Simulation summary

optB86b-vdW gives the V_Se[0] defect (site 2 of 2) in Pb8S4Se3Te [P-1] (32-atom cell, μ_i = μ_i(pure element)) (remark: doubtful: it includes the strain energy of another functional's geometry) a ΔE_f of 2.5 eV. DFT-PBEsol predicts that the V_La[0] defect in LaZrGe [P4/nmm] (24-atom cell, μ_i = μ_i(pure element)) has a ΔE_f of 3.0 eV. r²SCAN+D4 predicts that the V_Cd[0] defect in MgCd2SSe2 [Immm] (30-atom cell, μ_i = μ_i(pure element)) (remark: doubtful: it includes the strain energy of another functional's geometry) has a ΔE_f of 3.0 eV. SevenNet-l3i5 (machine-learned potential) predicts that the V_Br[0] defect in Ag2RhBr6 [P-31m] (27-atom cell, μ_i = μ_i(pure element)) (remark: doubtful: it includes the strain energy of another functional's geometry) has a ΔE_f of 0.9 eV. rev-vdW-DF2 predicts that the V_Sr[0] defect in SrCa3Zn2 [P4mm] (24-atom cell, μ_i = μ_i(pure element)) (remark: doubtful: it includes the strain energy of another functional's geometry) has a ΔE_f of 1.6 eV. AM05 gives the N_i[0] defect in MgZr9In2 [P4/mmm] (24-atom cell, μ_i = μ_i(pure element)) (remark: doubtful: it includes the strain energy of another functional's geometry) a ΔE_f of -3.4 eV. SCAN+rVV10 gives the V_Ta[0] defect in TaRh2Ni [I4/mmm] (32-atom cell, μ_i = μ_i(pure element)) (remark: doubtful: it includes the strain energy of another functional's geometry) a ΔE_f of 4.6 eV. DFT-PBEsol gives the V_C[0] defect in Ge4SiC [I-4m2] (30-atom cell, μ_i = μ_i(pure element)) a ΔE_f of -1.2 eV. hybrid DFT (HSE06) gives the V_Al[0] defect (site 4 of 6) in CoAl11 [P-3m1] (Co-rich limit, 48-atom supercell) (remark: doubtful: it includes the strain energy of another functional's geometry) a ΔE_f of 0.5 eV. hybrid DFT (HSE06) gives the V_Ni[0] defect (5-fold site) in Ni5Ge3 [P6_3/mcm] (Ni-rich limit, 32-atom supercell) (remark: doubtful: it includes the strain energy of another functional's geometry) a ΔE_f of 0.7 eV. HSE06+D3(BJ) gives the V_Pt[0] defect in PtSTe [C2/m] (36-atom cell, μ_i = μ_i(pure element)) (remark: doubtful: it includes the strain energy of another functional's geometry) a ΔE_f of 3.2 eV. r²SCAN-L predicts that a neutral Li interstitial in LiZnBO3 [P-1] (48-atom cell, from the pure elements) (remark: doubtful: it includes the strain energy of another functional's geometry) has a ΔE_f of 0.9 eV. PET-OMAD-S (machine-learned potential) gives the V_Rh[0] defect in Li2RhGa [F-43m] (32-atom cell, μ_i = μ_i(pure element)) a ΔE_f of 1.2 eV. hybrid DFT (HSE06) gives the V_N[0] defect in Al2NP [Pmn2_1] (32-atom cell, μ_i = μ_i(pure element)) (remark: doubtful: it includes the strain energy of another functional's geometry) a ΔE_f of 4.2 eV. DFT (r2SCAN) predicts that the V_Sc[0] defect (next to 2 In and 10 Sc) in Sc7In [Fm-3m] (Sc-rich limit, 32-atom supercell) has a ΔE_f of 1.9 eV. hybrid DFT (HSE06) predicts that the H_i[0] defect in CsKSeF6 [P312] (27-atom cell, μ_i = μ_i(pure element)) (remark: doubtful: it includes the strain energy of another functional's geometry) has a ΔE_f of 2.3 eV.